Calculated properties

Calculations on the band of the skeletal bend at CH bonded to two C and Hf (mixed with the bend of CH bonded to two C and Hf; the higher in wavenumber of 2 such; 3 modes per cell) at the reacting site after the step O-Hf(C5H5)2Cl* + H2O → O-Hf(C5H5)2(OH)* + HCl (earlier: HfCp2Cl2 binds at O-H and loses Cl as HCl) on Q³ α-cristobalite SiO<sub>2</sub>(101) surface (4.9 SiOH nm⁻²) (in-plane cell area of 1.6 nm²) with r²SCAN+rVV10 (remark: not checked against measurements; the product may have lower forms) yield an IR intensity per cell from the dynamic dipole normal to the surface of 1.2 km/mol.
With HSE06 on r²SCAN geometries, we obtain for a Zn atom (bonded to 4 O at 1.91 to 2.24 Å) in amorphous InGaZnO_x (In/Ga/Zn molar ratio 2/1/3) (quenched structure 7, no defects) (remark: such values missed their lab check; a learned potential made the glass) a C_Q (e²qQ/h) of ⁶⁷Zn of 33.6 MHz.
Calculations on an O atom (bonded to 2 In and 1 Ga; 3.83 Å from the defect) at an O vacancy (charge +2; the missing O was bonded to 2 In and 1 Zn; nearest metals Zn at 1.9 Å, In at 1.9 Å, In at 2.3 Å, In at 3.1 Å and In at 3.2 Å) in amorphous InGaZnO_x (In/Ga/Zn molar ratio 4/1/1) with DFT-r2SCAN (remark: such values missed their lab check; a learned potential made the glass) yield a ¹⁷O quadrupole coupling C_Q (eQV_zz/h) of 5.31 MHz and an electric field gradient asymmetry parameter of 0.19.
With DFT-r2SCAN, we obtain for a Zn atom (bonded to 4 O; 3.93 Å from the defect) at an O vacancy holding two H (charge 0; as two H on metals; the missing O was bonded to 4 Zn; nearest metals Zn at 1.6 Å, Zn at 2.1 Å, Zn at 2.1 Å, Zn at 2.7 Å and Zn at 3.5 Å) in amorphous GaZnO_x (Ga/Zn = 1/5) (remark: such values missed their lab check; a learned potential made the glass; includes a lasting rearrangement of the glass) a C_Q (e²qQ/h) of ⁶⁷Zn of -23.1 MHz and an electric field gradient asymmetry parameter of 0.79.
Calculations on a free-standing rock-salt (Fm-3m) GaN(100) slab with 8 cation layers (2×2 supercell, 3 H<sub>2</sub>O adsorbed on each surface per 36 Å² cell) with r²SCAN on r²SCAN+rVV10 geometries (remark: not checked against measurements) yield an energy of the crystal that it was cut from relative to the bulk wurtzite (P63mc) phase of 929.5 meV per cation.
Calculations on the reaction Zr(CH3)(Cp)* → Zr(CH3)* + (Cp)* on Al-terminated D023-ZrAl3(110) with r²SCAN+rVV10//rev-vdW-DF2 (remark: the same calculation in rev-vdW-DF2 missed its lab check) yield an activation energy from the adsorbed reactant of 2.63 eV.
With BEEF-vdW on rev-vdW-DF2 geometries, we obtain for an ordered monolayer of the thiol C11H22S (R-SH → RS* + ½ H2, R = undec-10-enyl) on clean TiN(100) surface (areal density 3.74 nm⁻², 1-molecule supercell) (remark: not checked against measurements) an average reaction energy per adsorbate (uncoated surface and gas as reference, negative = favourable) of -1.31 eV and a WF of the uncoated surface of 3.15 eV.
With DFT-r2SCAN, we obtain for Fe migration by the interstitial mechanism in rutile SnO2 (P42/mnm) (path: the lowest for long-range travel along one line, charge +3) (remark: not checked against measurements) an activation barrier for hopping of 0.19 eV and an activation volume for migration (positive when the barrier increases with pressure) of 1.9 Å^3.
With DFT-HSE06, we obtain for hafnium-site magnesium adjacent to an interstitial hydrogen atom in ferroelectric orthorhombic HfO<sub>2</sub> (charge 0, spin 1/2, about C1 symmetry, nucleus: Mg with 7 O at 2.05 to 2.41 Å and 1 H at 2.16 Å, part of the defect, 2.1 Å from the atom with the most spin) (remark: this charge is never the stable one; the electron may be partly the host's own) a ²⁵Mg quadrupolar coupling constant C<sub>Q</sub> of 7.19 MHz, an asymmetry parameter η of 0.40, a Voronoi spin population of the atom of -0.005 electrons, an integrated s spin density inside the atomic PAW sphere of -0.001 electrons, a p-projected spin magnetization within the atom's PAW sphere of -0.001 electrons and an integrated d spin density inside the atomic PAW sphere of -0.001 electrons.
With r²SCAN molecular dynamics, we obtain for one impact of a neutral 5 eV F atom on clean Si(100)-p(2×2) asymmetric-dimer surface after addition of 13.5 F/nm² (θ = 0°, aim point 0.1 Å from the topmost Si atom, impact parameters 1.30 Å to F at 0.8 Å above the top and 1.50 Å to F at 0.6 Å above the top, T = 0 K, depth positive below the host's topmost atom and negative above) (remark: one trajectory, not a mean) an instantaneous depth of the bombarding particle 1.2 fs into the trajectory of -3.34 Å, an instantaneous depth of the bombarding particle 9.8 fs into the trajectory of -2.71 Å, an instantaneous depth of the bombarding particle 18.3 fs into the trajectory of -2.08 Å, an instantaneous depth of the bombarding particle 28.9 fs into the trajectory of -1.49 Å, an instantaneous depth of the bombarding particle 30.4 fs into the trajectory of -1.47 Å and an instantaneous depth of the bombarding particle 41.3 fs into the trajectory of -1.74 Å.
With DFT-r2SCAN, we obtain for an O atom (bonded to 1 In, 1 Ga and 2 Zn at 1.89 to 2.46 Å) in amorphous InGaZnO_x (In/Ga/Zn molar ratio 2/1/2) (quenched structure 6, no defects) (remark: such values missed their lab check; a learned potential made the glass) a ¹⁷O quadrupole coupling C_Q (eQV_zz/h) of -2.19 MHz and an electric field gradient asymmetry parameter of 0.86.
Calculations on the reaction O-H* + SiH3(NiPr2) → O-SiH3* + HNiPr2 (first ligand exchange) on amorphous Al<sub>2</sub>O<sub>3</sub> surface with an OH density of 7.2 nm⁻² (A = 1.11 nm² per surface cell) with RPBE//r²SCAN+rVV10 (remark: not checked against measurements; one patch of a glass that a learned potential made) yield a pre-reaction adsorption energy, negative when bound of 0.37 eV, a ΔE<sub>rxn</sub> from the separated reactants to the separated products of -0.62 eV, an energy of reaction from isolated reactants to isolated products, at the best site identified of -0.72 eV, a reaction energy excluding product desorption (separated reactants to adsorbed products) of 0.21 eV and a desorption energy of the gas-phase product of -0.83 eV.
Calculations on F at the Σ3 (112)[1-10] symmetric tilt grain boundary in fcc Cu (substituting for Cu, 3.19 solute atoms per nm²) with LAK + Landauer transport (remark: the same calculation in r2SCAN missed its lab check on pure metals' clean boundaries; the solute changed the boundary's structure; may not be converged) yield a RA_doped − RA_clean of 0.418 fΩ m², an area-specific resistance of 0.527 fΩ m², a mean electron reflectivity of 37.2 % and a conductance per area from the Landauer formula of 0.7066 ×10¹⁵ S/m².
With RPBE on rescaled rev-vdW-DF2 geometries, we obtain for atomic B on the Co/Si-terminated CoSi2(110) surface (1.2 B atoms/nm², most stable site) (remark: the same calculation in rev-vdW-DF2 missed its lab check on pure metals) an E<sub>ads</sub>(B) vs. BH<sub>3</sub>(g) − 3/2 H<sub>2</sub>(g) (exothermic if < 0) of -0.03 eV.
With DFT-r2SCAN, we obtain for a Ga atom (bonded to 5 O; to 4 O without the defect; 3.71 Å from the defect) at an O vacancy with one H 2.1 Å away (charge +1; as H on metal; the missing O was bonded to 3 Ga; the metals nearest to the vacant site are Ga at 1.9 Å, Ga at 2.2 Å, Ga at 2.4 Å, Zn at 2.6 Å and Zn at 2.7 Å) in amorphous GaZnO_x (Ga/Zn = 1/2) (remark: such values missed their lab check; a learned potential made the glass) a NQCC C_Q for Ga-71 of -21.9 MHz and an electric field gradient asymmetry parameter of 0.60.
Calculations on a free-standing 1.28 nm thick (100) film of NiSi (Pnma) (20 atomic layers, both faces Si-terminated and cut 0.87 Å above the next Ni layer, with 5.4 O atoms/nm² adsorbed in an ordered layer on the top face, 300 K, current along [001]) with DFT-r2SCAN (remark: not checked against measurements) yield a width-normalised Sharvin conductance G<sub>Sh</sub>/W of 5.21 G₀/nm, a ballistic electrical conductance divided by cross-section area of 0.315 ×10¹⁵ S/m², a (G<sub>bal</sub>/A)/(G<sub>bal</sub>/A)_bulk of 0.628, an electrical conductivity normalized to the bulk value for the same constant relaxation time of 0.333 and a ballistic conductance ratio G/G<sub>clean</sub> (same crystallographic direction) of 0.826.
Calculations on hafnium-site magnesium adjacent to oxygen-site nitrogen in ordered Hf<sub>0.5</sub>Zr<sub>0.5</sub>O<sub>2</sub> (Pc) (polar orthorhombic phase, Hf and Zr in alternate (001) planes, charge +2, spin 1/2, on the O site with 2 Hf and 1 Zr at a mean 2.11 Å, about C1 symmetry, nucleus: O with 2 Hf at 2.12 to 2.21 Å and 2 Zr at 2.13 to 2.29 Å, 2.56 Å from the atom with the most spin) with r²SCAN on HSE06 geometries yield a ¹⁷O nuclear quadrupole coupling e²Qq/h of -1.34 MHz and a Voronoi spin population of the atom of 0.017 electrons.
With optB88-vdW//rev-vdW-DF2, we obtain for BH2 adsorbed on Mo(110) precovered with 2.7 N(CH3)2 per nm² (1.12 nm² cell) (remark: the same calculation in rev-vdW-DF2 missed its lab check on clean surfaces) a ΔE<sub>form</sub> (ref. BH<sub>3</sub>(g) and H<sub>2</sub>(g)) of -2.38 eV and a change in E<sub>ads</sub> with respect to the pristine surface (positive = less strongly bound) of -0.07 eV.
With ωB97M-V//r²SCAN+rVV10, we obtain for the reaction Al(CF3COO)2* + F* + CF3COOH(g) → Al(CF3COO)3* + HF(g) at the added Al atom (originally bonded to 5 F) on α-AlF<sub>3</sub>(01-12) + 1 AlF<sub>3</sub> (surface area of 1.92 nm² per cell) (remark: not checked against measurements; a state may be metastable) a reaction energy of ligand uptake of 0.03 eV.
With G0W0@ωB97X-D3(BJ)//ωB97X-D3(BJ), we obtain for gaseous SnF(NH2)2 (name: diamidofluorotin) (remark: not checked against measurements) a vertical ionization energy from occupied level 7 (counted from the HOMO, degenerate levels as one) of 13.0 eV, a vertical ionization energy from occupied level 8 (counted from the HOMO, degenerate levels as one) of 13.5 eV, a vertical ionization energy from occupied level 9 (counted from the HOMO, degenerate levels as one) of 13.8 eV, a vertical ionization energy from occupied level 10 (counted from the HOMO, degenerate levels as one) of 13.9 eV, a vertical ionization energy from occupied level 11 (counted from the HOMO, degenerate levels as one) of 14.2 eV and a vertical ionization energy from occupied level 12 (counted from the HOMO, degenerate levels as one) of 16.5 eV.
Calculations on one Re atom on free-standing monolayer 1T-PtSe2 with one Pt vacancy (where it lands from below) with r²SCAN+rVV10 yield a Bader charge on the Re atom of 0.97 e, a μ_Re (Hirshfeld) of 2.12 μB, a total magnetic moment of 3 μB and a shortest Re–Se interatomic distance of 2.43 Å.
With rev-vdW-DF2, we obtain for P absorbed interstitially just under the (100) surface of W (1.2 P nm⁻², minimum-energy site for 2.15 Å ≤ depth ≤ 4.3 Å) (remark: metastable, as a structure with a displaced host atom lies over 1 eV lower) a P vibrational frequency (lowest of three modes, frozen lattice) of 415 cm-1, a ν<sub>mid</sub>(P) (middle of 3 modes, fixed host) of 417 cm-1 and a ν<sub>max</sub>(P) (highest of 3 modes, fixed host) of 619 cm-1.
With ωB97M-V/SMD//B3LYP-D4, we obtain for the second intermediate in the aqueous oxidation of the Ge-Si bond of Ge(OH)3-SiH3 (a cluster model of SiGe) by peracetic acid with HF (3 further explicit waters, etchant at 1 mol/L, its parts already together, multistep oxidation; at this point: with the bond whole) a Wiberg bond index of the Ge–Si bond to the leaving group of 0.82, an IAO charge on the central Ge atom of 1.22 e and an IAO charge on the leaving Si of 0.66 e.
Calculations on the reaction Ir(MeCp)(cod)* → Ir(cyclo[CCH2CH2CHCHCH2CH2CH])(MeCp)* + H* on Ir(100) (cod: 1,5-cyclooctadiene) with optB88-vdW//rev-vdW-DF2 (remark: this method puts whole depositions too far uphill; an adsorbate's ring lies on the surface, and has nearly left its metal) yield a reaction energy E<sub>rxn</sub>, non-interacting separate adsorbates of -3.24 eV.